When GeTiO3 in Pm-3m is calculated with r²SCAN+rVV10 (remark: doubtful), the m$_{h}$* (harmonic average over directions) is 1.434 m0.